Simulation summary

With r2SCAN+U, we obtain for O9P3Ti (space group Cc) a distance to the next valence band of its spin of 0.00 eV and a distance to the valence top of the other spin of 2.86 eV.
With r2SCAN+U+rVV10, we obtain for Mn3O8Te (space group C2/m) a distance to the next valence band of its spin of 0.33 eV.
Calculations on CmCO (space group C2/m) with r2SCAN yield a distance to the next valence band of its spin of 0.30 eV.
Calculations on potassium iron neptunium sulfide (KFeNp2S4) (space group Cmcm) with r2SCAN yield a distance to the next valence band of its spin of 0.00 eV.
Calculations on ludwigite-type AlBNi2O5 with r2SCAN+U yield a distance to the next valence band of its spin of 0.18 eV.
With r2SCAN, we obtain for sodium yttrium titanium sulfide (Na4Y3TiS8) (space group R-3m) a distance to the next valence band of its spin of 1.41 eV.
With r2SCAN+rVV10, we obtain for rubidium lead uranium sulfide (Rb3Pb2US6) (space group C2/m) a distance to the next valence band of its spin of 0.08 eV and a distance to the valence top of the other spin of 0.11 eV.
Calculations on silver iron indium oxide (Ag2FeInO4) (space group P-3m1) with r2SCAN+U yield a distance to the next valence band of its spin of 0.00 eV.
Calculations on cadmium iridium bromide (CdIrBr6) (space group C2/m) with r2SCAN+rVV10 yield a distance to the next valence band of its spin of 0.12 eV.
With r2SCAN, we obtain for bismuth tin oxide (Bi3SnO7) (space group C222_1) a distance to the next valence band of its spin of 0.00 eV.
With r2SCAN+rVV10, we obtain for Br5ClK2Re (space group I4mm) a distance to the next valence band of its spin of 0.20 eV.
With r2SCAN+U+rVV10, we obtain for Cs2AgFeCl6 (space group Fm-3m) a distance to the next valence band of its spin of 0.59 eV.
With r2SCAN, we obtain for strontium copper oxide (Sr3Cu2O5) (space group Immm) a distance to the next valence band of its spin of 0.00 eV.
Calculations on KCmW2O8 (space group C2/c) with r2SCAN yield a distance to the next valence band of its spin of 0.00 eV.
With r2SCAN+U, we obtain for Mn2GeO4 (space group Pnma) a distance to the next valence band of its spin of 0.00 eV.
With r2SCAN+rVV10, we obtain for Na2ReCl6 (space group R-3) a distance to the next valence band of its spin of 0.11 eV.